Simulation summary

hydrogenated amorphous carbon (a-C:H) with 36% H (modelled as C96H54), reaction C=C + H2O → C(OH)-CH of one molecule with one C=C bond, at one 1.34 Å bond picked for a low transition state, with the attacked C bonded to 3 C, and the double bond's other C to 1 H and 2 C at angles of 116° and 128° to the bond, at the transition state
functional: r²SCAN+rVV10
remark: the glass is a bond-switching model
QTAIM charge of the attacked C center: -0.03 e
Bader charge of the double bond's other C: -0.10 e
QTAIM charge of the molecule's O atom: -1.17 e
Bader effective charge of the H atom that undergoes transfer: 0.36 e